Task: estimate the PBEsol result for interstitial O in a TiN(001)/a-HfO2/TiN(001) stack (d = 1.7 Å from the electrode's outermost plane, interface 1, 8.6×10¹³ cm^-2) (remark: one site in one model; the defect moves or rebonds away from this site).
Answer: Bader charge transfer from defect to electrode, in electrons gained by the electrode -0.86 and Bader partial charge of O -1.22 e